Computed values

reaction HfHCpCl* → HfHCl* + (Cp)* on Hf/N-terminated HfN(100) by harmonic transition-state theory on RPBE//rev-vdW-DF2 (remark: close to its periodic image, so may depend on the cell's size; a much lower path may exist; DFT didn't follow the whole path) → log10 of the forward rate constant in s⁻¹ at 200 °C -4.7, log10 of the forward rate constant in s⁻¹ at 300 °C -1.6, log10 of the forward rate constant in s⁻¹ at 400 °C 0.6, log10 kb (s⁻¹ per site, unit coverages) at 300 °C 6.7
Os in P63/mmc, hexagonal, freestanding 1.08 nm thick membrane with (0001) surface orientation, made, slab of 5 atomic layers, ordered F adlayer (7.7 atoms/nm²) on the top surface, 300 K, transport along [11-20] by PBEsol + non-self-consistent spin-orbit coupling on rescaled r2SCAN geometries (remark: not checked against measurements) → ballistic conductance divided by width (Gb/W) 14.1 G₀/nm, ballistic conductance per unit cross-sectional area 1.02 ×10¹⁵ S/m², specific ballistic conductance (G/A) divided by its bulk value 0.902, conductivity normalised by its bulk value at the same constant τ 0.603, fraction of the adsorbate-free film's ballistic conductance along the same lattice direction 0.676
bare tetragonal SrTiO3(001), TiO2-ended, ordered monolayer of the sulfonic acid C18H38O3S (R-SO3H → RSO3* + H*, R = octadecyl, H* on a surface anion), 3.3 molecules per nm², 1 per cell by r2SCAN+rVV10 on rev-vdW-DF2 geometries (remark: not checked against measurements) → grafting energy per molecule from the vapour onto the ungrafted surface (favourable when negative) -4.49 eV
Ag substituting for Rh at the Σ3 (112)[1-10] symmetric tilt grain boundary in CsCl-type RhAl, one solute atom per 0.87 nm² by r2SCAN (remark: not checked against measurements) → Rice-Wang ΔW_sep per solute, most favorable free-surface site on either side of the fracture (< 0 embrittling) -1.11 eV, Δ(2γ_int), solute at its most stable site on either fracture surface -0.20 J/m^2, surface segregation energy from a substitutional site in bulk RhAl, solute at its most stable site on either fracture surface (negative if bound) -2.11 eV
N dangling bond (backed by two Si) near the interface of SiO2 on Si3N4 (model 2), depth in a-Si3N4 = 1.6 Å, relative to interface 2 by r2SCAN (remark: one site in one model; the glass itself may hold the carrier; the same calculation in HSE06 missed its lab check) → ε(0/-1) − E_VBM, a-Si3N4 0.52 eV
gas-phase protolysis Ni(CH2CHCH2)Cp + CH3CH2OH → Ni(CH3CH2O)Cp + CH3CHCH2 by ωB97X-D3(BJ) → length of the new nickel–oxygen bond in the first reaction product 1.74 Å, Ni-O Mayer BO (bond formed, product 1) 0.98, Ni Hirshfeld charge (first product) 0.30 e, H–C internuclear separation for the new bond in the second-listed product 1.10 Å, Mayer bond index for the H-C bond formed in the second product 0.96
an antiparallel bilayer of MgI2 in AbC AcB stacking, sites lettered from the bottom, anions in capitals by LDA (remark: not checked against measurements) → interlayer distance between facing atomic planes 3.386 Å, potential step ΔV (upper minus lower vacuum) 8.0 mV, interlayer shear mode of rigid layers 13.3 cm^-1, layer-breathing phonon frequency with the layers treated as rigid 26.4 cm^-1, ΔV (electrostatic potential averaged over atomic sites, top layer − bottom layer) 7.7 mV
TaN in P-6m2, hexagonal, one I atom captured by the Ta monovacancy, iodine with 6 N and 8 Ta in its coordination shell by r2SCAN → d_min(I-N) 2.42 Å, d_min(I-Ta) 2.88 Å, distance from I to the nearest ideal Ta lattice site (vacant) 0.00 Å
wurtzite GaN in P63mc, hexagonal, Mn-Zn pair (Mn(Ga)–Zn(Ga)), charge 0, spin 3/2, about Cs symmetry, nucleus: Ga with 4 N at 1.94 to 1.95 Å, 3.22 Å from the atom with the most spin, mean of 2 alike by r2SCAN on HSE06 geometries → nuclear quadrupole coupling constant (NQCC) of gallium-69 4.45 MHz, integrated spin magnetization in the atom's Voronoi volume 0.014 electrons
gas-phase dissociation CrCp(CO)2(NO)⁺ → Cr(CO)2(NO) + Cp⁺ by ωB97M-V//ωB97X-D3(BJ) (remark: not checked against measurements; the double hybrid and the other functionals disagree; spin-contaminated) → energy of dissociation at 0 K 5.35 eV
reaction Cu(Cp)* → Cu(cyclo[CCHCHCHCH])* + H* on Al/Cu-terminated θ-CuAl2(101) by RPBE//rev-vdW-DF2 (remark: this method puts whole depositions too far uphill) → reaction energy for separately adsorbed reactants and products 0.41 eV
adsorbate-free Nb(110) surface, ordered monolayer of the thiol C6H6S (R-SH → RS* + ½ H2, R = phenyl), molecular coverage 5.21 nm⁻², 2 per periodic cell by rev-vdW-DF2 (remark: not checked against measurements) → grafting energy per molecule from the vapour onto the ungrafted surface (favourable when negative) -2.84 eV, grafting energy per unit area from the vapour onto the ungrafted surface (negative = favourable) -14.8 eV/nm², bare-substrate work function 4.71 eV